Computed values

La2Cu2O5 [Pbam, #55] was studied in r²SCAN+SOC, where its calculated band gap equals 0.00 eV.